First-principles data

Within PBE+D3(BJ), S1 Se7 Sn1 W3 (space group P3m1, No. 156) (biaxial ε∥ = -0.8%, (0001) plane) is found to have a N(E) within ~0.4 eV of EF of 0.167 states/eV per atom, a total energy per atom referenced to zero strain of 1.607 meV atom⁻¹ and a mean in-plane stress (negative in compression) of -1.680 GPa. Ni1 Pt1 Si2 (space group Pmc2₁, No. 26) (biaxial ε∥ = +0.8%, (010) plane) was studied in PBE (remark: doubtful: the average over energy may be far from the value at the Fermi level itself, and can even change the other way), where its N(E) within ~0.4 eV of EF equals 0.288 states/eV per atom. Ni5 Pd3 Si8 (space group Cm, No. 8) (uniaxial strain ε = -1.5% along [001]) was studied in PBE, where its N(E) within ~0.4 eV of EF equals 0.288 states/eV per atom, its total energy per atom referenced to zero strain equals 1.592 meV atom⁻¹ and its tension-positive uniaxial stress equals -2.634 GPa. Within PW91, Co1 Ir1 Ni2 Si8 (space group P4mm, No. 99) is found to have a N(E) within ~0.4 eV of EF of 0.232 states/eV per atom. Fe1 Ni2 O4 (space group Fd3̄m, No. 227) (biaxial ε∥ = +1.6%, (001) plane) was studied in LAK (remark: doubtful), where its N(E) within ~0.4 eV of EF equals 0.777 states/eV per atom. Si8 Sr3 Y1 (space group R32, No. 155) was studied in PBE, where its N(E) within ~0.4 eV of EF equals 0.360 states/eV per atom. Within PBE, Hg1 Pb2 Se3 (space group P3̄m1, No. 164) is found to have a N(E) within ~0.4 eV of EF of 0.600 states/eV per atom. Within PBE, Mo1 N2 W1 (space group P3̄m1, No. 164) (remark: doubtful: the cells may differ in a second way, such as a distortion that only some of them made, so their differences needn't come from the stated change) is found to have a N(E) within ~0.4 eV of EF of 0.460 states/eV per atom. Within SCAN, Se4 Ta1 W1 (space group P3̄m1, No. 164) (uniaxial strain ε = +1.6% along [11̄00]) is found to have a N(E) within ~0.4 eV of EF of 0.335 states/eV per atom. Within PBE, Al1 C3 Ta4 (space group P6₃/mmc, No. 194) is found to have a N(E) within ~0.4 eV of EF of 0.299 states/eV per atom. violarite (FeNi2S4) (space group Fd-3m) (-1.5% biaxial strain in the (110) plane) was studied in PBE, where its N(E) within ~0.4 eV of EF equals 0.531 states/eV per atom. Fe1 Ni2 Pt1 (space group Pmm2, No. 25) was studied in PBE, where its N(E) within ~0.4 eV of EF equals 0.894 states/eV per atom, its spin polarization near EF equals -53.60 % and its highest spin magnetic moment among all atomic sites equals 3.013 μ_B. Within PBEsol, C1 Hf3 N5 W3 (space group P3m1, No. 156) is found to have a N(E) within ~0.4 eV of EF of 0.422 states/eV per atom. Within r2SCAN, Mn6 Sn6 Zr1 (space group P6/mmm, No. 191) (remark: doubtful: the average over energy may be far from the value at the Fermi level itself, and can even change the other way) is found to have a N(E) within ~0.4 eV of EF of 0.507 states/eV per atom and a spin polarization near EF of 0.89 %. Within r2SCAN, hP12-tungsten diboride (space group P6₃/mmc, No. 194) (biaxial ε∥ = -0.8%, (101̄0) plane) is found to have a N(E) within ~0.4 eV of EF of 0.251 states/eV per atom, a total energy per atom referenced to zero strain of 3.043 meV atom⁻¹ and a mean in-plane stress (negative in compression) of -6.505 GPa. Co3 N4 (space group Fd3̄m, No. 227) (at the lattice parameters of Co₃O₄) was studied in PBEsol (remark: doubtful), where its N(E) within ~0.4 eV of EF equals 0.844 states/eV per atom. TaVN2 (space group P3m1) (-1% uniaxial strain along [0001]) was studied in PBEsol, where its N(E) within ~0.4 eV of EF equals 0.543 states/eV per atom, its total energy per atom referenced to zero strain equals 2.027 meV atom⁻¹ and its tension-positive uniaxial stress equals -6.216 GPa. Mo1 N2 Zr1 (space group Pnnm, No. 58) was studied in PBEsol, where its N(E) within ~0.4 eV of EF equals 0.440 states/eV per atom and its E − E(P3̄m1 order, 25% unlike pairs) equals -50.38 meV atom⁻¹. Within LDA, C14 TiMn₂ (biaxial ε∥ = +2%, (0001) plane) is found to have a N(E) within ~0.4 eV of EF of 1.335 states/eV per atom. Within PBE+D3(BJ), Hf3 S8 V1 (space group P2/m, No. 10) is found to have a N(E) within ~0.4 eV of EF of 0.291 states/eV per atom, a spin polarization near EF of 76.40 % and a highest spin magnetic moment among all atomic sites of 1.054 μ_B. Ge11 Sn5 (space group Pmm2, No. 25) (biaxial ε∥ = +1.5%, (010) plane) was studied in LDA, where its N(E) within ~0.4 eV of EF equals 0.075 states/eV per atom. iron monoantimonide (space group P6₃/mmc, No. 194) (AFM, alternating (101̄0) planes) was studied in PBE, where its N(E) within ~0.4 eV of EF equals 0.883 states/eV per atom, its highest spin magnetic moment among all atomic sites equals 1.659 μ_B and its ΔE relative to the FM-initialized calculation equals -40.56 meV per Fe atom. lautite (CuAsS) (space group Pnma, No. 62) (under biaxial strain of +2.25% in the (001) plane, other dimensions fixed) was studied in vdW-DF-cx, where its N(E) within ~0.4 eV of EF equals 0.088 states/eV per atom. TiHf2VO8 (space group Pmmm) (on the lattice of TiHf2NbO8) was studied in LDA, where its N(E) within ~0.4 eV of EF equals 0.249 states/eV per atom, its spin polarization near EF equals 92.68 % and its highest spin magnetic moment among all atomic sites equals 0.994 μ_B.